Simulation summary

Formula, System, Theory, Remark, Result
amorphous WO3, "reaction W-O + H2S → W-SH + H-O of one molecule with one W-O bond, lowest found in a search over such bonds", r2SCAN on r2SCAN+rVV10 geometries, "barely checked against measurements; a learned potential made the glass; its cells are open ones, with large voids; probably about 0.2 eV too low, to judge by coupled cluster on molecules; the search is unsure in glasses with a metal; the attacked bond doesn't fully break", TS energy (relative to the isolated molecule and bare glass) -0.03 eV
densified glassy SiO2, "reaction Si-O + HCl → Si-Cl + H-O of one molecule with one Si-O bond, single reaction site picked for a low TS: breaking bond 1.64 Å, first shell of attacked Si 4 O, first shell of leaving O 2 Si, angle at leaving atom 133°", PBE0-D3(BJ) on r2SCAN+rVV10 geometries, "barely checked against measurements; the glass is a bond-switching model; probably about 0.2 eV too low, to judge by coupled cluster on molecules; a higher saddle may lie on the way", TS energy (relative to the isolated molecule and bare glass) 0.68 eV; activation energy relative to the molecule's lowest-energy state next to the bond 0.62 eV
InGaZnO4 glass, "reaction In-O + H2 → In-H + H-O of one molecule with one In-O bond, a single bond of length 2.09 Å selected for low TS energy, target In bound to 5 O, departing O bound to 1 Zn plus 2 In at 93° and 132° from the bond", r2SCAN+rVV10, "barely checked against measurements; a learned potential made the glass; other bonds change too; probably about 0.2 eV too low, to judge by coupled cluster on molecules; the search is unsure in glasses with a metal; reducing the cations instead may be far more favourable; includes a lasting rearrangement of the glass", TS energy (relative to the isolated molecule and bare glass) 0.54 eV
amorphous hydrogenated silicon carbide (a-SiC:H) containing 42 at.% hydrogen (Si40C44H60 model), "reaction Si-Si + CH3OH → Si-OCH3 + H-Si of one molecule with one Si-Si bond, for one 2.47 Å bond taken as typical, between an attacked Si with 3 C and 1 Si nearest neighbours and a leaving Si with 3 C and 1 Si at 94°, 119° and 126° to the bond", PBE0-D3(BJ) on r2SCAN+rVV10 geometries, "barely checked against measurements; the glass is a bond-switching model; probably about 0.2 eV too low, to judge by coupled cluster on molecules", TS energy (relative to the isolated molecule and bare glass) 2.82 eV; activation energy relative to the molecule's lowest-energy state next to the bond 1.00 eV
amorphous GeSe, "reaction Ge-Ge + H2S → Ge-SH + H-Ge of one molecule with one Ge-Ge bond, mean over 3 typical bonds", r2SCAN on r2SCAN+rVV10 geometries, "barely checked against measurements; a learned potential made the glass; probably about 0.2 eV too low, to judge by coupled cluster on molecules; many such bonds gave no path; at some sites the attacked bond doesn't fully break; at some sites it includes a lasting rearrangement of the glass", TS energy (relative to the isolated molecule and bare glass) 1.95 eV
"hydroxylated monoclinic HfO2(-111), with 2.3 terminal OH and 2.3 bridging OH per nm²", "reaction O-H* + WCl5 → O-WCl4* + HCl (first ligand exchange), 1.31 nm² cell", HSE06-D3(BJ)//r2SCAN+rVV10, r2SCAN+rVV10 missed its lab check on barriers; a higher saddle may lie on the way, E_TS relative to separated reactants -2.06 eV; barrier for the back reaction of the adsorbed products 1.25 eV
Hf2Si2O5N2 glass, "reaction Si-O + NH3 → Si-NH2 + H-O of one molecule with one Si-O bond, mean from a sample of 3 typical bonds", r2SCAN on r2SCAN+rVV10 geometries, "barely checked against measurements; a learned potential made the glass; probably about 0.2 eV too low, to judge by coupled cluster on molecules; the search is unsure in glasses with a metal; a higher saddle may lie on the way; at some sites a higher saddle may lie on the way; at some sites it includes a lasting rearrangement of the glass", TS energy (relative to the isolated molecule and bare glass) 3.13 eV
Al2SiO5 glass, "reaction Al-O + NH3 → Al-NH2 + H-O of one molecule with one Al-O bond, one representative bond of length 1.8 Å between the attacked Al (bound to 4 O) and the departing O (bound to 1 Si and 2 Al, at 92° and 138° to the bond)", r2SCAN+rVV10, "barely checked against measurements; a learned potential made the glass; other bonds change too; probably about 0.2 eV too low, to judge by coupled cluster on molecules; the search is unsure in glasses with a metal", TS energy (relative to the isolated molecule and bare glass) 2.67 eV; activation energy relative to the molecule's lowest-energy state next to the bond 2.83 eV